crystal, symmetry, system, method, remark, a_iso(²⁷Al) [MHz], ²⁷Al anisotropic hyperfine constant b (A∥ = a + 2b) [MHz]
wurtzite AlN, P63mc, "Ge on Al's site next to interstitial N, charge +1, spin 1/2, about Cs symmetry, nucleus: Al with 5 N at 1.91 to 2.22 Å, 3.22 Å from the atom with the most spin", DD-PBE0 on HSE06 geometries, the isotropic part lacks core polarization, -5.71, 0.34
sapphire (aluminum oxide), -, "Ca(Al)-V(O), charge 0, spin 1/2, about C1 symmetry, nucleus: Al with 5 O at 1.76 to 1.98 Å, 3.79 Å from the atom with the most spin", PBEsol on HSE06 geometries, the isotropic part lacks core polarization, 40.9, 5.44